{"compound": "NaLi2CuO2", "space_group": "I4mm, tetragonal", "system": "-3% biaxial strain in the (001) plane", "method": "DFT-PBEsol", "calculated E_gap [eV]": 2.5}
{"compound": "Fe4PtNi5", "space_group": "P2/m, monoclinic", "system": "-4.5% biaxial strain in the (100) plane", "method": "DFT-PBE", "average DOS within approximately ±0.2 eV of the Fermi level [states/eV per atom]": 0.883, "spin polarization around the Fermi energy [%]": -46.09, "largest atomic spin magnetic moment [μB]": 2.612}
{"compound": "InGaS2", "space_group": "P-6m2, hexagonal", "method": "DFT (LDA)", "frequency of the lowest Γ-point optical mode (negative values denote imaginary frequencies) [cm⁻¹]": 22.56}
{"compound": "Cu2AuCl3", "space_group": "P-3m1, trigonal", "method": "LDA (VWN)", "remark": "doubtful", "average DOS within approximately ±0.2 eV of the Fermi level [states/eV per atom]": 0.201}
{"compound": "In7GaAsSb7", "space_group": "R3m", "method": "PET-OMat-S (machine-learned potential)", "frequency of the lowest Γ-point optical mode (negative values denote imaginary frequencies) [cm⁻¹]": 15.57}
{"compound": "Fe2Co3Pt3", "space_group": "P-4m2, tetragonal", "method": "PET-OMat-S (machine-learned potential)", "remark": "without LO-TO splitting", "highest Γ-point phonon frequency [cm⁻¹]": 246}
{"compound": "Ge2SSe3", "space_group": "P3m1", "method": "PBE+D3(BJ)", "volume per atom [Å³/atom]": 22}
{"compound": "SnGe5Si2", "space_group": "P3m1, trigonal", "system": "P3m1 order with 30% unlike pairs", "method": "GFN1-xTB (tight binding)", "volume per atom [Å³/atom]": 25}
{"compound": "Fe7Ni", "space_group": "P-6m2", "method": "LAK", "magnetic moment per atom [μB/atom]": 2.4}
{"compound": "HfTi3Si8", "space_group": "C222, orthorhombic", "system": "-3.6% biaxial strain in the (001) plane", "method": "DFT-PBE", "average DOS within approximately ±0.4 eV of the Fermi level [states/eV per atom]": 0.334, "average in-plane normal stress (+ tensile, − compressive) [GPa]": -17.98}
{"compound": "Sn2CdS3", "space_group": "P-3m1, trigonal", "method": "SevenNet-l3i5 (machine-learned potential)", "elastic modulus C44 [GPa]": 20.62}
{"compound": "PdNi2", "space_group": "P-3m1, trigonal", "system": "-1% uniaxial strain along [0001]", "method": "PET-OMat-S (machine-learned potential)", "volume per atom [Å³/atom]": 12}
{"compound": "ScYTa2O8", "space_group": "C2, monoclinic", "method": "SevenNet-l3i5+D3(BJ) (machine-learned potential)", "frequency of the lowest Γ-point optical mode (negative values denote imaginary frequencies) [cm⁻¹]": 106.9}
{"compound": "ScInAlN3", "space_group": "P3m1, trigonal", "method": "DFT-PBEsol", "lattice constant a [Å]": 3.122, "lattice parameter c [Å]": 7.612, "crystal density [g/cm3]": 5.913, "average nearest-neighbor distance [Å]": 2.171, "shortest Sc nearest-neighbour distance [Å]": 2.204, "longest center-to-vertex distance in the Sc coordination polyhedron [Å]": 2.218}
{"compound": "LaFeSi", "space_group": "P4/nmm, tetragonal", "method": "SevenNet-0 (machine-learned potential)", "frequency of the lowest Γ-point optical mode (negative values denote imaginary frequencies) [cm⁻¹]": 71.58}
{"compound": "Sc3LuN", "space_group": "Pm-3m", "method": "DFT-PBE", "frequency of the lowest Γ-point optical mode (negative values denote imaginary frequencies) [cm⁻¹]": 145.0}